Computed values

Formula & Space group & System & Functional & Remark & Result \\
\hline
tetragonal WSi2 & I4/mmm & vacancy-mediated migration of Ca, occupying the Si lattice site, associated with a missing Si atom & DFT (r2SCAN) & - & Bader charge of Ca (at the transition state) 1.08 e; magnetic moment of Ca (at the transition state) 0 μB; relaxation volume (at the transition state) 10.7 Å³; shortest Ca-W distance (at the transition state) 2.59 Å; shortest Ca-Si distance (at the transition state) 2.66 Å \\
oxidative addition reaction RhCl(CO) + H2S → RhH(SH)Cl(CO) in the gas phase & - & - & ωB97X-D3(BJ) & - & S-H distance (broken bond, in the product) 2.72 Å; S-H Mayer bond order (broken bond, in the product) 0.04; Rh-S distance (new bond in the product) 2.22 Å; Rh-S Mayer bond order (new bond in the product) 1.21; Rh-H distance (new bond in the product) 1.50 Å; Rh-H Mayer bond order (new bond in the product) 0.94 \\
outward diffusion of P at the Si-terminated IrSi(011) surface & - & axes b < a < c, 1.3 P atoms/nm², from its most stable site 2.15 to 4.3 Å deep to that up to 2.15 Å deep & rev-vdW-DF2 & not checked against measurements; a whole plane shifted sideways, so it may depend on the slab's size; the saddle leads to a state with a displaced host atom & overall barrier (without zero-point energy) 0.83 eV; zero-point correction to the barrier -0.03 eV; rate prefactor (300 °C) 7.9e+12 s⁻¹ \\
Br-modified H-Si(111) (originally one H on each top Si, 7.8 Br/nm² in place of H) & - & recoil ejection of SiBr from the surface, single 16.16 eV recoil event, entire SiBr fragment knocked perpendicularly away from the surface, initially held by 3 Si–Si bonds with its Si atom 2.23 Å lower than the highest atom, lateral cell area 1.15 nm², 0 K & r2SCAN molecular dynamics & - & force pulling the SiBr back (at 81.03 fs) 1.13 eV/Å; force pulling the SiBr back (at 95.47 fs) 0.66 eV/Å; force pulling the SiBr back (at 110.36 fs) 0.36 eV/Å \\
cubic OsAl & Pm-3m & vacancy-mediated migration of Ta, occupying the Al lattice site, associated with a missing Al atom & PBEsol on r2SCAN geometries & not checked against measurements; in the lowest pair an atom of Os has filled the Al vacancy and left its own site empty & solute-vacancy binding energy (positive if they attract) 0.02 eV \\
tetragonal SrTiO3(001) with SrO termination, initially bare, after uptake of 7.4 HF/nm² & - & 1.21 nm² slab cell & r2SCAN+rVV10 & a rebuilt layer, which a real surface needn't reach & shift of the vacuum level from the unmodified surface (against the potential deep in the slab) 2.58 eV \\
amorphous In-Ga-Zn oxide (In:Ga:Zn = 4:1:1) & - & O atom (neighbours Ga at 1.83 Å (which has 2 O), In at 2.07 Å (5 O), In at 2.08 Å (5 O); 2.58 Å from the defect) at an O vacancy holding one H (charge 0; as H on metal; the missing O was bonded to 3 In; nearest metals Ga at 2.0 Å, In at 2.3 Å, In at 2.3 Å, In at 2.6 Å and In at 3.7 Å) & DFT (r2SCAN) & not checked against measurements; a learned potential made the glass; the structure isn't a minimum in HSE06; it may ionize in a larger cell; this form is never the stable one in HSE06 & isotropic ¹⁷O hyperfine coupling -24.4 MHz; principal ¹⁷O hyperfine value (smallest in size) -11.8 MHz; principal ¹⁷O hyperfine value (middle in size) -12.1 MHz; principal ¹⁷O hyperfine value (largest in size) -49.2 MHz \\
a single In adatom on bare ZrN(100) & - & - & RPBE & the same calculation in r2SCAN+rVV10 missed its lab check on metal adatoms; the program warned about an electronic state & adsorption energy from the free atom (negative if bound) -1.608 eV \\